Calculated properties

formula, space group, system, functional, calculated band gap [eV]
L12 Pd3Sn, "Pm-3m, #221", +1% (110) biaxial strain, DFT (r2SCAN), 0.00